| Crystal | Space group | Case | Theory | Remark | Formation energy per atom [eV/atom] |
|---|---|---|---|---|---|
| P4 Pd1 Si3 | I-42m | - | SevenNet-l3i5 (machine-learned potential) | - | -0.23 |
| Fe1 Mg5 Pd4 | P4/mmm | - | r²SCAN | - | -0.51 |
| Cl1 I1 P2 Sr4 | R-3m | - | PBEsol | - | -1.61 |
| Hg1 Mg2 S4 Zn1 | R3m | ordered R3m structure with 10% unlike-atom pairs | PBEsol | - | -0.93 |
| C2 Hg1 N2 Te2 | Cmce | - | rev-vdW-DF2 | - | 0.62 |
| NiCu6Al7 | P2/m | - | vdW-DF | doubtful: it includes the strain energy of another functional's geometry | -0.19 |
| Cr3Pd | Pm-3n | - | PET-OMat-S (machine-learned potential) | - | 0.23 |
| Zr2NiGa | P4/mmm | - | RPA@r2SCAN | - | -0.44 |